Task: estimate the DFT-r2SCAN result for a H_i center in TaV3C (space group Pnma).
Answer: H binding energy (one added atom) 0.51 eV, ΔV on adding one H atom 1.9 Å3 and change in the cell's net magnetic moment due to a single hydrogen interstitial 0.00 Bohr magnetons

Task: estimate the DFT-r2SCAN result for a H_i center in SrNb4O6 (space group P4/mmm).
Answer: H binding energy (one added atom) 0.32 eV, ΔV on adding one H atom 1.0 Å3 and change in the cell's net magnetic moment due to a single hydrogen interstitial 0.00 Bohr magnetons